[LDA] rhombohedral CaSc2ZrO6 (R3, no. 146): computed lowest direct bandgap = 4.348 eV
[M08-SO] tetragonal InGa2Al2P5 (I-4m2, no. 119), cell parameters taken from InGa2Al2As5: computed lowest direct bandgap = 3.594 eV
[HSE06] Mg3ZnO4 (Pm-3m), +1% biaxial strain in the (001) plane: computed lowest direct bandgap = 5.043 eV
[HSE06] tetragonal RbInS2 (I4/mcm, no. 140), cell parameters taken from KInS2: computed lowest direct bandgap = 3.349 eV
[r2SCANh] tetragonal CuSc3As2Te2 (P-4m2, no. 115): computed lowest direct bandgap = 1.658 eV
[DD-r2SCANH+SOC] CsSnF3 (R3c): computed lowest direct bandgap = 6.786 eV
[PBEsol] Ga2PbBr6 (R3), -4.5% biaxial strain in the (0001) plane, other dimensions held: computed lowest direct bandgap = 2.559 eV
[HSE06@PBE] tetragonal CsLiSe (P4/nmm, no. 129): computed lowest direct bandgap = 3.354 eV
[HSE06] monoclinic Cd2Hg2ZnTe5 (Cm, no. 8): computed lowest direct bandgap = 0.888 eV, harmonic average of the effective mass of holes over crystal directions = 0.167 m0
[r2SCAN+D4] rhombohedral KZn2BO3Cl2 (R32, no. 155), (0001) in-plane biaxial strain of +1.5%, no out-of-plane cell relaxation: computed lowest direct bandgap = 4.705 eV
[HSE06] NaZnP (P-6m2): computed lowest direct bandgap = 1.685 eV
[evGW@r2SCAN] 2H-WSe2 (P63/mmc, no. 194), biaxial ε_∥ = +3%, (0001) plane: computed lowest direct bandgap = 1.694 eV [measured: unstrained WSe2 (2H, P63/mmc): smallest direct gap 1.71 eV (77 K, A exciton transition energy, exciton binding not added)]